Q: What does SevenNet-0 (machine-learned potential) give for RbZn2BO3Cl2 (R32)?
A: The elastic constant C44 is 5.10 GPa, the Poisson's ratio (Hill average) is 0.313, the longitudinal speed of sound in a polycrystal is 3.685 km/s, the transverse speed of sound in a polycrystal is 1.923 km/s and the elastic Debye temperature is 226.8 K.